{"formula": "HF on the clean rutile SnO2(110) surface", "case": "coverage 0.78 per nm², reacted: split into F (on Sn) and H (on O), 1 F-H bond opened", "xc": "r²SCAN+rVV10", "shortest bond length between an F atom of the adsorbate and an Sn atom of the surface [Å]": 1.96, "shortest bond length between an H atom of the adsorbate and an O atom of the surface [Å]": 0.98, "shortest H···F hydrogen-bond distance (surface O-H donor) [Å]": 1.94}